When half-Heusler CoMnTe (-1.5% strain applied along the [111] axis) is calculated with PET-OMat-S (machine-learned potential), the volume is 16.8 Å³/atom.
We ran GGA-PBEsol on Rh3K3TeSe5 [Cm] and found that its energy of formation is -0.70 eV/atom.
When K4FrBr5 [Immm] (+3.6% strain applied along the [010] axis) is calculated with r²SCAN, the lowest optical phonon at the zone centre (negative if imaginary) is 23.78 cm⁻¹, the mean electronic relative permittivity is 2.432 and the long-wavelength refractive index (mean over directions) is 1.559.
When Al4Ga2PdY [P4/mmm] is calculated with HSE, the calculated band gap is 0.00 eV.
When RhKO2 [Fd-3m] is calculated with PBEsol+DMFT, the largest lasting moment of a d shell in the paramagnet is 0.014 μB and the largest instantaneous moment of a d shell is 1.033 μB.
When GaYO2S [P4mm] is calculated with MACE-MPA-0+D3(BJ) (machine-learned potential), the volume is 15.3 Å³/atom.
When Zn2Cd3S4Te [R3m] is calculated with vdW-DF-cx, the hole mass (harmonic mean over directions) is 0.277 m_e.
We ran r²SCAN on Ga3B4Sb7 [R3m] and found that its volume is 22.5 Å³/atom.
When IrNaSe2 [P-3m1] is calculated with GAM, the mean electron mass is 0.30 m_e.
When Sn2GeSi5 [Pm] is calculated with GGA-PBEsol, the bulk modulus is 70 GPa.
We ran WC on GaAl4PSb4 [R3m] (remark: doubtful: the gap is so narrow that the bands may be inverted) and found that its hole mass (harmonic mean over directions) is 0.139 m_e.
When AgPt2Ru [P4/mmm] is calculated with HISS, the density of states within about 0.2 eV of the Fermi level is 0.592 states/eV per atom and the mean Fermi velocity is 5.176 10⁵ m/s.